Task: estimate the r²SCAN result for Ni migration by the interstitial mechanism in SrTiO3 in I4/mcm (tetragonal, charge +2) (remark: At the highest saddle the closed shell isn't the lowest electronic state; If the spin changes on the way, to 2 unpaired electrons, the barrier in r2SCAN could be as low as 1.77 eV; If the spin changes on the way, to 2 unpaired electrons, the barrier in HSE06 could be as low as 1.78 eV).
Answer: migration barrier (in all three dimensions) 2.73 eV

Task: estimate the RPA+ on r²SCAN's orbitals result for N migration by the vacancy mechanism in ZrSiO4 (zircon-type, on O's site, paired with a vacancy of O, charge +1) (remark: In r2SCAN a form with the empty site further from the guest, or the host further rearranged, lies up to 0.5 eV below the lowest compact form; The r2SCAN search in 96 sites also met a path whose top is at only about 1.8 eV; this method missed its lab check).
Answer: migration barrier (along [1 0 0]) 2.12 eV